Simulation summary

Task: estimate the r2SCAN meta-GGA result for As2Mg2Yb (P-3m1).
Answer: volumetric mass density 5.42 g/cm3, formation energy with respect to competing phases -92 meV atom⁻¹, E_coh 3.35 eV per atom and density of states at the Fermi level 0.14 per eV per atom

Q: What does DFT (PBE) give for NaFeCrF6 (P1)?
A: The volumetric mass density is 3.42 g/cm3, the formation energy with respect to competing phases is 33 meV atom⁻¹, the E_coh is 4.33 eV per atom and the density of states at the Fermi level is 0.16 per eV per atom.

When LiF (Fm-3m) is measured, the cohesive energy is 203.8 kcal/mol. When LiF (cubic, Fm-3m) is measured, the density is 2.635 g/cm³ (293 K).
Q: What does r2SCAN meta-GGA give for lithium fluoride (LiF) (Amm2)?
A: The volumetric mass density is 2.25 g/cm3, the formation energy with respect to competing phases is 53 meV atom⁻¹ and the E_coh is 4.35 eV per atom.

Q: What does r2SCAN meta-GGA give for MgPtSi (P21/c)?
A: The volumetric mass density is 8.33 g/cm3, the formation energy with respect to competing phases is 30 meV atom⁻¹, the E_coh is 4.76 eV per atom and the density of states at the Fermi level is 0.17 per eV per atom.

Q: What does r2SCAN+rVV10 give for HgSe4Tl2 (Pmn2_1)?
A: The volumetric mass density is 7.53 g/cm3 and the E_coh is 2.56 eV per atom.

Task: estimate the r2SCAN+U result for Cl2F4K2Mn (I4/mmm).
Answer: volumetric mass density 2.44 g/cm3 and formation energy with respect to competing phases 9 meV atom⁻¹

Task: estimate the r2SCAN+rVV10 result for O6Tl3V (Cm).
Answer: volumetric mass density 7.22 g/cm3, formation energy with respect to competing phases 189 meV atom⁻¹ and E_coh 4.20 eV per atom

As measured, RhSi (P213) has a density of 8.513 g/cm³ (cubic).
Task: estimate the DFT (PBE) result for B20 rhodium monosilicide.
Answer: volumetric mass density 8.28 g/cm3, E_coh 5.93 eV per atom and density of states at the Fermi level 0.13 per eV per atom

In experiments on Rb2TiF6 (P-3m1), the density is 3.6 g/cm³.
Task: estimate the r2SCAN+rVV10 result for rubidium hexafluorotitanate(IV) (Rb2TiF6) (P-3m1).
Answer: volumetric mass density 3.97 g/cm3, formation energy with respect to competing phases -62 meV atom⁻¹ and E_coh 4.91 eV per atom

Task: estimate the r2SCAN meta-GGA result for LaAgTiO4 (P4/nmm).
Answer: volumetric mass density 6.37 g/cm3, formation energy with respect to competing phases 83 meV atom⁻¹ and E_coh 6.07 eV per atom

Q: What does r2SCAN meta-GGA give for FePd2Te (I4/mmm)?
A: The volumetric mass density is 9.95 g/cm3, the E_coh is 3.82 eV per atom and the density of states at the Fermi level is 0.121 per eV per atom.

Task: estimate the r2SCAN+D3 result for MgBr2·2H2O (C2/m).
Answer: volumetric mass density 2.89 g/cm3 and formation energy with respect to competing phases -17 meV atom⁻¹

Task: estimate the DFT (PBE) result for ZnBr6 (I41/a).
Answer: volumetric mass density 1.42 g/cm3, formation energy with respect to competing phases -6 meV atom⁻¹ and E_coh 1.74 eV per atom

As measured, BaSO4 (Pnma) has a cohesive energy of 5.06 eV per atom (298 K, standard enthalpy of atomisation). As measured, BaSO4 (barite, Pnma) has a density of 4.4 g/cm³ (powder, pigment, printed as specific gravity).
Task: estimate the DFT (PBE) result for barium sulphate (BaSO4) (I4_1/a).
Answer: volumetric mass density 4.32 g/cm3, formation energy with respect to competing phases 41 meV atom⁻¹ and E_coh 5.10 eV per atom

Q: What does r2SCAN meta-GGA give for Mn2O6ScTa (R3)?
A: The volumetric mass density is 6.22 g/cm3, the formation energy with respect to competing phases is 6 meV atom⁻¹ and the E_coh is 6.39 eV per atom.

Q: What does r2SCAN meta-GGA give for Co2MnIn (Fm-3m)?
A: The volumetric mass density is 8.67 g/cm3, the E_coh is 3.74 eV per atom and the density of states at the Fermi level is 0.41 per eV per atom.

Q: What does r2SCAN+U give for CaCo3O4 (Pmn21)?
A: The volumetric mass density is 4.45 g/cm3 and the formation energy with respect to competing phases is 50 meV atom⁻¹.

Q: What does r2SCAN+U give for Cs4NiO5 (P-1)?
A: The volumetric mass density is 4.55 g/cm3 and the formation energy with respect to competing phases is 42 meV atom⁻¹.

Q: What does r2SCAN meta-GGA give for FeO3Rb2 (C2/c)?
A: The volumetric mass density is 4.53 g/cm3 and the E_coh is 4.07 eV per atom.

Q: What does r2SCAN meta-GGA give for F2IK2Na (P4/mmm)?
A: The volumetric mass density is 3.18 g/cm3 and the formation energy with respect to competing phases is 23 meV atom⁻¹.

Task: estimate the r2SCAN+U result for Cr3F5N (P1).
Answer: volumetric mass density 4.04 g/cm3 and formation energy with respect to competing phases 186 meV atom⁻¹

Q: What does r2SCAN+U give for rubidium ferrite (RbFeO2) (Fd-3m)?
A: The volumetric mass density is 3.78 g/cm3 and the formation energy with respect to competing phases is 85 meV atom⁻¹.

Task: estimate the r2SCAN+U result for Al3Co5O12 (C2/m).
Answer: volumetric mass density 5.13 g/cm3 and formation energy with respect to competing phases 120 meV atom⁻¹

Q: What does r2SCAN meta-GGA give for GdNOYb (R3m)?
A: The volumetric mass density is 10.36 g/cm3, the formation energy with respect to competing phases is -21 meV atom⁻¹, the E_coh is 5.92 eV per atom and the density of states at the Fermi level is 0.71 per eV per atom.